A (110) film of Ir4Zn5 (about 11 Å thick ({100} on the underlying cubic axes), with Li for the outermost Zn) was studied in DFT-PBEsol, where its DOS within ~0.2 eV of EF equals 1.042 states/eV per atom.
Within DFT-HSE06, the (001) surface of K2NiF4 (I4/mmm) (6.5 Å film) (remark: not the ground state) is found to have a largest local spin magnetic moment μ_spin of 1.763 Bohr magnetons.
A V_Th[0] center in monoclinic Rb2CaThSe4 (P2/m, #10) (32-atom cell, from the pure elements) was studied in DFT-HSE06 (remark: doubtful: it includes the strain energy of another functional's geometry), where its formation energy E_f equals 11.1 eV.
Within DFT-r2SCAN, the (100) surface of LaNiSiN (P4/nmm) (9.5 Å film) is found to have a work function φ of 3.0 eV.
Within TPSS, a neutral Sc-on-Al antisite (site 3 of 4) in ScAl2N3 (P3m1) (48-atom cell, from the pure elements) (remark: doubtful: it includes the strain energy of another functional's geometry) is found to have a formation energy E_f of -0.1 eV.
The (11-20) surface plane of rhombohedral Ti2Cr2C3N (R-3m, #166) (5.9 Å film) was studied in HISS (remark: doubtful: it includes the strain energy of another functional's geometry), where its γ_surf equals 2.7 J m⁻².
The (001) surface plane of cubic ruthenium diselenide (12.0 Å film) was studied in PET-MAD-S 1.6 (machine-learned potential), where its γ_surf equals 1.1 J m⁻².
Within DFT-HSE06, a neutral S vacancy in Zn3SSeTe (Imm2) (30-atom cell, from the pure elements) (remark: doubtful: it includes the strain energy of another functional's geometry) is found to have a formation energy E_f of 3.8 eV.
A Pd_Mg[0] center in tetragonal MgPd4In3 (I4/mmm, #139) (32-atom cell) was studied in DFT-PBEsol, where its DOS within ~0.4 eV of EF equals 0.366 states/eV per atom.
A (100) thin film of MgYAl4 (about 9 Å thick ({11-20} on the underlying hexagonal axes), with Cd for the outermost Mg) was studied in DFT-PBEsol, where its work function φ equals 4.1 eV.
Within PET-OMat-S (machine-learned potential), a V_O[0] center in rhombohedral yttrium monoxide (R-3m, #166) (28-atom cell, Y-rich) is found to have a formation energy E_f of 0.5 eV.
monoclinic MnFe3Co (Cm, #8) was studied in DFT-PBEsol, where its longitudinal wave speed cL in a polycrystal equals 6.359 km s⁻¹, its S-wave velocity of the polycrystalline material equals 3.433 km s⁻¹ and its elastic Debye temperature θD equals 515.8 K.
Within PET-OMAD-S (machine-learned potential), the (10-10) surface of YPd2Si (P63/mmc) (3.7 Å film) is found to have a γ_surf of 1.8 J m⁻².
A Ru_W[0] center in rhombohedral WRu3Ge4 (R3, #146) (32-atom cell, from the pure elements) was studied in DFT-r2SCAN, where its formation energy E_f equals -1.1 eV.
The (001) surface plane of tetragonal Ca4Sn2N (I4_1/amd, #141) (7.2 Å film) was studied in DFT-PBEsol, where its γ_surf equals 0.7 J m⁻².
A Zr_Zn center in kesterite Cu2ZnGeTe4 (1 in 4) was studied in r²SCAN+rVV10 (remark: doubtful: the moment doesn't fit the electron count, so bands are partly filled on this k-mesh), where its total spin magnetic moment of the cell equals 0.518 Bohr magnetons and its largest local spin magnetic moment μ_spin equals 0.294 Bohr magnetons.
The (100) surface plane of tetragonal LaRhNiSnSb (P4/nmm, #129) (8.8 Å film) was studied in DFT-r2SCAN, where its work function φ equals 4.0 eV.
A V_Si[0] center in cubic potassium hexahydridosilicate (Fm-3m, #225) (36-atom cell) was studied in DFT-HSE06, where its maximum host-atom displacement equals 2.289 Å.
orthorhombic sodium bifluoride (Pnnm, #58) was studied in M06-SX, where its theoretical widest DOS gap near the Fermi level EF equals 9.819 eV and its theoretical HOMO-LUMO energy gap ΔEHL equals 9.819 eV.
Within DFT-HSE06, monoclinic YScAl2N4 (C2/m, #12) is found to have a theoretical widest DOS gap near the Fermi level EF of 1.907 eV and a theoretical HOMO-LUMO energy gap ΔEHL of 1.907 eV.
trigonal In6Ga2Se7S (P3m1, #156) was studied in r²SCAN+D3(BJ), where its a-axis length equals 3.929 Å and its cell parameter along the c axis equals 33.42 Å.
Within PBEsol+DMFT, rhombohedral Nb2Fe3Co (R-3m, #166) is found to have a largest persistent d-electron local moment in the paramagnet of 0.641 Bohr magnetons and a largest instantaneous d-shell moment m_inst of 1.907 Bohr magnetons.
The (110) surface of Hf5Ru4Ni (P4/mmm) (4.5 Å film) was studied in DFT-HSE06, where its work function φ equals 4.1 eV.
Ru substituting for Co (next to 6 Co, 2 Ir and 4 W) in WIrCo2 (Ama2) (1 in 16) was studied in DFT-HSE06, where its DOS within ~0.4 eV of EF equals 0.345 states/eV per atom, its DOS spin polarization near EF equals 20.75 %, its total spin magnetic moment of the cell equals 17.09 Bohr magnetons and its largest local spin magnetic moment μ_spin equals 1.747 Bohr magnetons.
Within SCAN, the (010) surface plane of monoclinic Mg6SSe5 (C2/m, #12) (11.5 Å film) is found to have an electron affinity of 3.5 eV.
Within r²SCANh, rhombohedral Cd3Hg2SeTe4 (R3m, #160) is found to have a theoretical widest DOS gap near the Fermi level EF of 0.524 eV and a theoretical HOMO-LUMO energy gap ΔEHL of 0.524 eV.
A Nb_Te[0] center (site 2 of 3) in monoclinic HfNbSeTe3 (Pm, #6) (24-atom cell, from the pure elements) was studied in vdW-DF-C09 (remark: doubtful: it includes the strain energy of another functional's geometry), where its formation energy E_f equals 3.5 eV.
A Sn_Ta center in tetragonal TiTa2 (I4/mmm, #139) (1 in 18) was studied in r²SCAN+SOC (remark: doubtful: it includes the strain energy of another functional's geometry), where its energy of substitution equals -1.1 eV.
A neutral Ru vacancy (next to 4 Al, 2 Nb and 2 Ti) in TiNb2Ru6Al3 (I4/mmm) (24-atom cell) was studied in HSE03, where its DOS within ~0.4 eV of EF equals 0.230 states/eV per atom.
A sheet of SiSbTe3 (R-3) (4 layers) was studied in HSE06+D3, where its cleaving energy equals 0.2 J m⁻².
Within DFT-PBEsol, a Gd_W center in bcc tungsten (1 in 32) (remark: doubtful) is found to have an energy of substitution of 1.9 eV.
Cd2Hg2S2SeTe (Amm2) was studied in Stillinger-Weber (force field), where its bulk modulus B0 equals 55 GPa.